Calculated properties

optB88-vdW//rev-vdW-DF2 predicts that the reaction RuCp2* → Ru(Cp)* + (Cp)* on Ru(0001) precovered with 10.1 H per nm² (1.59 nm² cell) (remark: the same calculation in rev-vdW-DF2 missed its lab check on clean surfaces' barriers; the search may have missed a lower arrangement of the layer; DFT didn't follow the whole path; the clean surface's value is doubtful) has a change in transition-state energy from the clean surface, with both energies relative to the gas of 0.40 eV.
RPBE//rev-vdW-DF2 predicts that the decomposition of surface-bound H$_{2}$O to surface-bound OH and H on Mo(110) with 10.7 coadsorbed O atoms per nm² (1.12 nm² cell) (remark: the layer has a lower arrangement that the search missed; counts from the reactant's rearranged layer) has a change in transition-state energy from the clean surface, with both energies relative to the gas of 0.42 eV.